Computed values

According to r2SCAN, tetragonal LiFeBr$_4$ (I$\bar{4}$, tetragonal) has a calculated band gap of 1.65 eV.
At the HSE06 level, La2InAl (P4/mmm) shows a calculated band gap of 0.00 eV.
Measurements on unstrained BaTa2O6 (orthorhombic) find a band gap of 4.1 eV. At the LDA level, trigonal BaTa$_2$O$_6$ (barium metatantalate) (P$\bar{3}$1m, trigonal) (ε$_{biax}$ = -3% in the (11$\bar{2}$0) plane) shows a calculated band gap of 4.19 eV.
According to HSE06, cubic YTiAl$_4$ (F$\bar{4}$3m, cubic) (same cell size and shape as YScAl$_4$) has a calculated band gap of 0.00 eV.